Simulation summary

MgZn2O3 (Cmc21) (-1% uniaxial strain along [010]) was studied in SevenNet-0 (machine-learned potential), where its E$_{strained}$ − E$_{unstrained}$ equals 0.436 meV per atom and its axial stress under uniaxial loading (tensile positive) equals -1.124 GPa.

Within GGA-PBEsol, ZrSn$_2$PtSe$_8$ (C2/m) (shear strain of +4.5% between the [001] and [010] directions) is found to have an E$_{strained}$ − E$_{unstrained}$ of 2.170 meV per atom and a σ$_{shear}$ of 0.615 GPa.

Within rVV10, cubic potassium metatantalate (ε = -4.5% along [111], all other strain components zero) is found to have an E$_{strained}$ − E$_{unstrained}$ of 28.74 meV per atom and an axial stress under uniaxial loading (tensile positive) of -15.95 GPa.

InAlP2 (P-4m2) (-3% uniaxial strain along [001]) was studied in MACE-MPA-0 (machine-learned potential), where its E$_{strained}$ − E$_{unstrained}$ equals 4.603 meV per atom and its axial stress under uniaxial loading (tensile positive) equals -1.997 GPa.

Ti$_2$SiGe (Pmmm) (+1.5% isotropic strain within the (001) plane) was studied in GGA-PBE (remark: doubtful), where its E$_{strained}$ − E$_{unstrained}$ equals 4.358 meV per atom.

Pb$_2$SnS$_2$Se (Imm2) (-2% uniaxial deformation along [100]) was studied in GGA-PBEsol, where its E$_{strained}$ − E$_{unstrained}$ equals 2.115 meV per atom and its axial stress under uniaxial loading (tensile positive) equals -1.247 GPa.

Within GGA-PBEsol, SnSiGeO$_6$ (P1) (+2.4% (010) biaxial strain, out-of-plane dimension fixed) is found to have an E$_{strained}$ − E$_{unstrained}$ of 2.760 meV per atom and an average in-plane stress (tensile positive) of 1.621 GPa.

A 2D sheet of NiClI (under an in-plane biaxial strain of -1.2%) was studied in MACE-MPA-0 (machine-learned potential), where its E$_{strained}$ − E$_{unstrained}$ equals 1.911 meV per atom and its average in-plane stress (tensile positive) equals -0.647 N/m.

TiTa2Nb2N5 (C2/m) (+0.5% biaxial strain in the (001) plane) was studied in SevenNet-l3i5 (machine-learned potential), where its E$_{strained}$ − E$_{unstrained}$ equals 0.696 meV per atom and its average in-plane stress (tensile positive) equals 2.105 GPa.

TaNbCo$_6$ (P$\bar{6}$m2) (ε = +2.4% along [0001], all other strain components zero) was studied in PET-OMat-S (machine-learned potential), where its E$_{strained}$ − E$_{unstrained}$ equals 7.924 meV per atom and its axial stress under uniaxial loading (tensile positive) equals 8.499 GPa.

CoMoGe2 (P21) (+2% uniaxial strain along [010]) was studied in PET-OMAD-S (machine-learned potential), where its E$_{strained}$ − E$_{unstrained}$ equals 3.767 meV per atom and its axial stress under uniaxial loading (tensile positive) equals 4.423 GPa.

AlZr$_2$NbO$_8$ (I$\bar{4}$) (-2% uniaxial deformation along [001]) was studied in CHGNet 0.3.0 (machine-learned potential), where its E$_{strained}$ − E$_{unstrained}$ equals 3.071 meV per atom and its axial stress under uniaxial loading (tensile positive) equals -4.400 GPa.

In3AlGa2P6 (P31m) (+2% biaxial strain in the (0001) plane, other dimensions held) was studied in GFN1-xTB (tight binding), where its E$_{strained}$ − E$_{unstrained}$ equals 9.270 meV per atom and its average in-plane stress (tensile positive) equals 2.967 GPa.

Within GGA-PBEsol, GaAlAsSb (P3m1) (+1% uniaxial deformation along [1$\bar{1}$00]) is found to have an E$_{strained}$ − E$_{unstrained}$ of 0.535 meV per atom and an axial stress under uniaxial loading (tensile positive) of 0.795 GPa.

ZrSSe (P3m1) (-1.2% uniaxial strain along [11-20]) was studied in PET-OMAD-S+D3(BJ) (machine-learned potential), where its E$_{strained}$ − E$_{unstrained}$ equals 1.138 meV per atom and its axial stress under uniaxial loading (tensile positive) equals -1.364 GPa.

Within PET-MAD-S 1.6 (machine-learned potential), BaSrRuO$_4$ (I4mm) (+1% isotropic strain within the (001) plane) is found to have an E$_{strained}$ − E$_{unstrained}$ of 2.451 meV per atom and an average in-plane stress (tensile positive) of 2.721 GPa.

Within GFN1-xTB (tight binding), SnSiGe2 (Fmm2) (+1% biaxial strain in the (001) plane) is found to have an E$_{strained}$ − E$_{unstrained}$ of 1.255 meV per atom and an average in-plane stress (tensile positive) of 0.659 GPa.

Mg$_2$Cd$_3$Zn$_3$O$_8$ (P3m1) (+2.4% (11$\bar{2}$0) biaxial strain, out-of-plane dimension fixed) was studied in GGA-PBEsol, where its E$_{strained}$ − E$_{unstrained}$ equals 11.88 meV per atom and its average in-plane stress (tensile positive) equals 5.905 GPa.

silicon(IV) oxide (Pccn) (+1% isotropic strain within the (100) plane) was studied in Vashishta (force field), where its E$_{strained}$ − E$_{unstrained}$ equals 0.651 meV per atom and its average in-plane stress (tensile positive) equals 0.768 GPa.

beta-tritin tetranitride (-0.75% uniaxial deformation along [0001]) was studied in SevenNet-l3i5+D3(BJ) (machine-learned potential), where its E$_{strained}$ − E$_{unstrained}$ equals 0.570 meV per atom and its axial stress under uniaxial loading (tensile positive) equals -1.459 GPa.

BiSb$_3$Te$_6$ (R3m) (-4.5% (0001) biaxial strain, out-of-plane dimension fixed) was studied in CHGNet 0.3.0+D3(BJ) (machine-learned potential), where its E$_{strained}$ − E$_{unstrained}$ equals 38.84 meV per atom and its average in-plane stress (tensile positive) equals -4.952 GPa.

Within GGA-PBE, ScGaN$_2$ (P3m1) (+2% (11$\bar{2}$0) biaxial strain, out-of-plane dimension fixed) is found to have an E$_{strained}$ − E$_{unstrained}$ of 10.06 meV per atom and an average in-plane stress (tensile positive) of 6.063 GPa.

MoIr (R$\bar{3}$m) (+1.5% isotropic strain within the (0001) plane) was studied in SevenNet-0 (machine-learned potential), where its E$_{strained}$ − E$_{unstrained}$ equals 8.778 meV per atom and its average in-plane stress (tensile positive) equals 6.150 GPa.

Within GGA-PBE, thallium bismuth disulfide (R$\bar{3}$m) (+1.5% isotropic strain within the (0001) plane) is found to have an E$_{strained}$ − E$_{unstrained}$ of 2.735 meV per atom and an average in-plane stress (tensile positive) of 1.057 GPa.